Relaxed structures from a DFT study of the reaction Ni(CH2CHCH2)(Cp)* → Ni(CH2CCH2)(Cp)* + H* on Si-terminated NiSi2(111) precovered with 7.8 Cl per nm²

They can include metastable forms and reference structures, such as a clean host or a free molecule. Learned potentials proposed many of the starting structures, and made any amorphous part.

A slab (Cl9Ni36Si72), relaxed in rev-vdW-DF2 with the first 54 atoms held:
117
Lattice="11.5344 0 0 -5.7672 9.9891 0 0 0 32.5" pbc="T T F"
Si 0 2.22 6
Si 3.845 2.22 6
Si 7.69 2.22 6
Si -1.922 5.55 6
Si 1.922 5.55 6
Si 5.767 5.55 6
Si -3.845 8.879 6
Si 0 8.879 6
Si 3.845 8.879 6
Ni 1.922 1.11 6.785
Ni 5.767 1.11 6.785
Ni 9.612 1.11 6.785
Ni 0 4.44 6.785
Ni 3.845 4.44 6.785
Ni 7.69 4.44 6.785
Ni -1.922 7.769 6.785
Ni 1.922 7.769 6.785
Ni 5.767 7.769 6.785
Si 0 0 7.57
Si 3.845 0 7.57
Si 7.69 0 7.57
Si -1.922 3.33 7.57
Si 1.922 3.33 7.57
Si 5.767 3.33 7.57
Si -3.845 6.659 7.57
Si 0 6.659 7.57
Si 3.845 6.659 7.57
Si 1.922 1.11 9.139
Si 5.767 1.11 9.139
Si 9.612 1.11 9.139
Si 0 4.44 9.139
Si 3.845 4.44 9.139
Si 7.69 4.44 9.139
Si -1.922 7.769 9.139
Si 1.922 7.769 9.139
Si 5.767 7.769 9.139
Ni 0 0 9.924
Ni 3.845 0 9.924
Ni 7.69 0 9.924
Ni -1.922 3.33 9.924
Ni 1.922 3.33 9.924
Ni 5.767 3.33 9.924
Ni -3.845 6.659 9.924
Ni 0 6.659 9.924
Ni 3.845 6.659 9.924
Si 0 2.22 10.709
Si 3.845 2.22 10.709
Si 7.69 2.22 10.709
Si -1.922 5.55 10.709
Si 1.922 5.55 10.709
Si 5.767 5.55 10.709
Si -3.845 8.879 10.709
Si 0 8.879 10.709
Si 3.845 8.879 10.709
Si -1.892 3.315 12.294
Si 1.965 3.309 12.297
Si 5.798 3.309 12.275
Si -3.822 6.644 12.291
Si 0.034 6.641 12.313
Si 3.886 6.633 12.299
Si -5.735 9.97 12.295
Si -1.901 9.978 12.281
Si 1.946 9.967 12.288
Ni 0.044 2.196 13.037
Ni 3.893 2.202 13.048
Ni 7.721 2.195 12.996
Ni -1.909 5.536 13.045
Ni 5.803 5.514 13.041
Ni -3.817 8.864 13.034
Ni 0.014 8.878 13.043
Ni 3.884 8.852 13.034
Ni 1.986 5.517 13.065
Si 9.641 1.093 13.822
Si 0.023 4.423 13.787
Si 5.808 7.729 13.833
Si 1.943 7.762 13.792
Si 1.977 1.096 13.853
Si 5.806 1.107 13.906
Si 3.903 4.402 13.929
Si 7.712 4.405 13.891
Si -1.906 7.757 13.853
Si 7.758 2.172 15.369
Si 0.026 2.191 15.49
Si 3.928 2.215 15.479
Si -1.934 5.526 15.521
Si 1.928 5.548 15.532
Si 5.809 5.484 15.495
Si -3.821 8.868 15.478
Si 0.01 8.909 15.488
Si 3.877 8.867 15.492
Ni -0.003 4.43 16.017
Ni 1.921 7.779 16.022
Ni 1.977 1.096 16.105
Ni 9.647 1.087 16.085
Ni 5.806 7.735 16.072
Ni -1.908 7.766 16.116
Ni 5.865 1.137 16.22
Ni 7.715 4.34 16.178
Ni 3.808 4.462 16.206
Si 1.84 3.296 16.934
Si 0.014 6.653 16.923
Si 3.836 6.751 16.936
Si 3.885 -0.001 16.965
Si -1.862 3.293 16.991
Si 7.704 6.608 16.999
Si 1.985 9.948 17
Si -5.734 9.965 16.974
Si 6.438 2.966 17.596
Cl 4.665 3.972 18.266
Cl 1.732 3.261 19.007
Cl -1.522 3.442 19.023
Cl 0.054 6.61 18.992
Cl 3.807 6.867 19.007
Cl 2.013 9.596 19.038
Cl -5.688 9.948 19.047
Cl 7.683 6.598 19.076
Cl 7.01 2.63 19.568
